Simulation summary

r²SCAN+rVV10 run on α-cristobalite SiO2(101) with 4.9 single silanols per nm², band of the Hf-O stretch of OH bonded to Hf (mixed with the bend of OH bonded to Hf; the lower in wavenumber of 2 such; 2 modes per cell) at the reacting site before the step Hf-O-H* + ZrCl4 → Hf-O-ZrCl3* + HCl (earlier: HfCl4 binds at O-H and loses Cl as HCl, then H2O replaces the grafted group's Cl with OH, releasing HCl (three times)), 1.6 nm² cell finished: bond length averaged over the stretching bonds = 2.016 Å, Cartesian interatomic force constant along the bond = 15.1 eV/Å², contribution of the assigned motion to the band = 61 %